1. the reaction SiH3CH3* → SiH2CH3* + H* on Si-terminated C54-TiSi2(111) precovered with 5.9 I per nm², 1.36 nm² cell: rev-vdW-DF2 (remark: not checked against measurements; the surface itself rearranges; the layer has a lower arrangement that the search missed) reaction energy (each species adsorbed separately) -0.24 eV
2. reaction Hf(cyclo[CCHCHCHCH])CpCl* → Hf(cyclo[CCHCHCHCH])Cl* + (Cp)* on Hf/N-terminated HfN(100): optB88-vdW//rev-vdW-DF2 (remark: this method puts whole depositions too far uphill) reaction energy (each species adsorbed separately) 0.16 eV